PBEsol predicts that Ta2Pt9In [P4/mmm, No. 123] has an electronic density of states near the Fermi level (within about 0.4 eV) of 0.643 states/eV per atom.

HSE06 gives ScCo4Sn2Ge4 [I-42m, No. 121] an electronic density of states near the Fermi level (within about 0.4 eV) of 0.336 states/eV per atom.